Computed values

Within PBEsol, orthorhombic MoV5 in Cmmm is found to have an average DOS within approximately ±0.4 eV of the Fermi level of 1.364 states/eV per atom.
Neutral interstitial gallium (Ga_i) in tetragonal Ga3Au4La2Sb in P-4m2 (30 atoms per supercell) was studied in HSEsol, where its average DOS within approximately ±0.4 eV of the Fermi level equals 0.368 states/eV per atom.
A neutral B interstitial in MoN in Pm-3m (24-atom cell) was studied in PBEsol, where its average DOS within approximately ±0.4 eV of the Fermi level equals 0.443 states/eV per atom.
Ruthenium incorporated on the silicon sublattice (Ru_Si) in hexagonal Hf5Si3 in P6_3/mcm (sublattice concentration 1/12) was studied in HSE12s, where its average DOS within approximately ±0.4 eV of the Fermi level equals 0.461 states/eV per atom.
Within HSE06+D3(BJ), Pt2S2SeTe in P3m1 is found to have an average DOS within approximately ±0.4 eV of the Fermi level of 0.139 states/eV per atom.
Within LDA, zinc incorporated on the aluminum sublattice (Zn_Al) (9-fold site) in monoclinic Al3Cu2La3 in P2_1/m (sublattice concentration 1/12) is found to have an average DOS within approximately ±0.4 eV of the Fermi level of 0.783 states/eV per atom.
Within r²SCAN-L, monoclinic SnCuAgTe3 in P2_1/m is found to have an average DOS within approximately ±0.4 eV of the Fermi level of 0.512 states/eV per atom.
A free-standing 2D crystal of TaHfS2Te2 was studied in PBEsol, where its average DOS within approximately ±0.4 eV of the Fermi level equals 0.424 states/eV per atom.
Within r²SCAN+rVV10, iron incorporated on the nickel sublattice (Fe_Ni) in monoclinic NiHf3Si3 in C2/m (sublattice concentration 1/6) is found to have an average DOS within approximately ±0.4 eV of the Fermi level of 0.426 states/eV per atom.
Within AM05, hexagonal ZnCuLa2Si2 in P-6m2 is found to have an average DOS within approximately ±0.4 eV of the Fermi level of 0.687 states/eV per atom.
Within PBEsol, Ga substituting for Sb in Hf4SbAs2P in P-6m2 (1 in 4) is found to have an average DOS within approximately ±0.4 eV of the Fermi level of 0.366 states/eV per atom.
A neutral hydrogen interstitial (H_i) in tetragonal La2Ca4As3O2 in I4/mmm (44 atoms per supercell) was studied in optB86b-vdW (remark: doubtful), where its average DOS within approximately ±0.4 eV of the Fermi level equals 0.222 states/eV per atom.
Within r2SCAN, a neutral ruthenium antisite on the titanium site (Ru_Ti) (site 1 of 4) in monoclinic Ni3RuTi4Si4 in Pm (24 atoms per supercell) is found to have an average DOS within approximately ±0.4 eV of the Fermi level of 0.622 states/eV per atom.
Within rVV10, selenium incorporated on the tellurium sublattice (Se_Te) in trigonal Hf3S5Te in P3m1 (sublattice concentration 1/4) (remark: doubtful) is found to have an average DOS within approximately ±0.4 eV of the Fermi level of 0.193 states/eV per atom.
Within r²SCAN+SOC, zinc incorporated on the aluminum sublattice (Zn_Al) (5-fold site) in tetragonal Al6CoLa in P4/mmm (sublattice concentration 1/24) is found to have an average DOS within approximately ±0.4 eV of the Fermi level of 0.394 states/eV per atom.
orthorhombic BiSnAu3Sb in Cmcm was studied in r2SCAN, where its average DOS within approximately ±0.4 eV of the Fermi level equals 0.411 states/eV per atom, its Hill-averaged shear modulus G_H equals 18.66 GPa, its aggregate Young's modulus Y (VRH) equals 51.96 GPa, its ν_H equals 0.392, its polycrystalline longitudinal sound velocity equals 2.964 km/s and its transverse wave speed c_T in a polycrystalline solid equals 1.248 km/s.
Sn4Si4C3Ge5 in P1 was studied in r2SCAN, where its average DOS within approximately ±0.4 eV of the Fermi level equals 0.079 states/eV per atom.
La5YIn6 in C2/m was studied in HSE12s, where its average DOS within approximately ±0.4 eV of the Fermi level equals 0.504 states/eV per atom.
orthorhombic AlGaLa2Si4 in Amm2 was studied in HSE06, where its average DOS within approximately ±0.4 eV of the Fermi level equals 0.358 states/eV per atom and its highest Γ-point phonon frequency of the simulation cell equals 360.6 cm⁻¹.
Within WC, tetragonal ZnCs2F5 in P4/mmm (remark: doubtful: the average over energy may be far from the value at the Fermi level itself, and can even change the other way) is found to have an average DOS within approximately ±0.4 eV of the Fermi level of 0.598 states/eV per atom.
Within vdW-DF-cx, Au3Cu7 in P-1 is found to have an average DOS within approximately ±0.4 eV of the Fermi level of 0.281 states/eV per atom.
Within LDA, YSnSe2O in P4/nmm is found to have an average DOS within approximately ±0.4 eV of the Fermi level of 0.215 states/eV per atom.
Within r2SCAN, calcium incorporated on the molybdenum sublattice (Ca_Mo) in monoclinic MoAs2 in C2/m (doped with 25% calcium) is found to have an average DOS within approximately ±0.4 eV of the Fermi level of 0.288 states/eV per atom.
Within r2SCAN, a neutral cobalt antisite on the chromium site (Co_Cr) in tetragonal Co3Cr in P4/mmm (32 atoms per supercell) (remark: doubtful) is found to have an average DOS within approximately ±0.4 eV of the Fermi level of 0.837 states/eV per atom, a spin polarisation in the vicinity of the Fermi level of -31.74 %, a cell spin magnetic moment of 46.29 Bohr magnetons and a maximum atom-resolved spin moment of 2.561 Bohr magnetons.